DFT results

We ran PBE on LaTaO4 (space group P2/c) and found that its formation enthalpy is -3.27 eV per atom.

We ran revPBE on K5AuP2 (space group P63/mmc) and found that its formation enthalpy is -0.37 eV per atom.

When Hf2TaNbC4 (space group P4/mmm) is calculated with PET-MAD-S 1.6 (machine-learned potential), the formation enthalpy is -0.92 eV per atom.

When Lu2Si4TaNbO16 (space group P-4m2) is calculated with PBE, the formation enthalpy is -2.94 eV per atom.